Q: What does r2SCAN give for LiGaO<sub>2</sub> (Pmc2<sub>1</sub>)?
A: The m<sub>e</sub>* is 0.39 m0.

Task: estimate the r2SCAN result for Sr2Mn2CuAs3 (P63/mmc).
Answer: m<sub>e</sub>* 1.08 m0

Task: estimate the r2SCAN+D4 result for CuHgSeCl (Pmc2<sub>1</sub>).
Answer: m<sub>e</sub>* 0.37 m0

Q: What does HSE06 with spin-orbit coupling where it matters give for Ag<sub>2</sub>CdTeI<sub>2</sub> (Imm2) (carriers: electrons)?
A: The m<sub>e</sub>* is 0.18 m0.